Simulation summary

When the gas-phase dissociation CoCp(CO)2 → CoCp(CO) + CO is calculated with B2GP-PLYP-D3(BJ)//ωB97X-D3(BJ) (remark: not checked against measurements; the double hybrid and the other functionals disagree), the bond dissociation energy at 0 K is 2.58 eV.
When the gas-phase dissociation SiF2(NiPr2) → SiF2 + NiPr2 is calculated with ωB97M-V//ωB97X-D3(BJ) (remark: not checked against measurements), the bond dissociation energy at 0 K is 1.82 eV.
We ran B2GP-PLYP-D3(BJ)//ωB97X-D3(BJ) on the gas-phase dissociation Sn(NEtMe)3 → Sn(NEtMe)2 + NEtMe (remark: not checked against measurements) and found that its bond dissociation energy at 0 K is 0.73 eV.
When GeCl2(OH)(g) dissociating to GeCl2(g) and OH(g) is calculated with B2GP-PLYP-D3(BJ)//ωB97X-D3(BJ) (remark: not checked against measurements), the bond dissociation energy at 0 K is 2.21 eV.